First-principles data

La2AuInTe5 (Cmc21) was studied in r²SCAN+rVV10, where its NN Au–Te separation equals 2.66 Å, its NN In–Te separation equals 2.81 Å and its NN La–Te separation equals 3.28 Å.
N₅NbTi₄ (C2/m) was studied in r²SCAN, where its NN Ti–N separation equals 2.09 Å and its NN Nb–N separation equals 2.18 Å.
Within r²SCAN, Ge₄NiPt₂ (R3̄m) is found to have a NN Pt–Ge separation of 2.48 Å and a NN Ni–Ge separation of 2.50 Å.
Co₄GaY₄ (C2/m) was studied in r²SCAN, where its shortest Co–Co distance equals 2.25 Å, its NN Co–Ga separation equals 2.46 Å and its NN Y–Co separation equals 2.87 Å.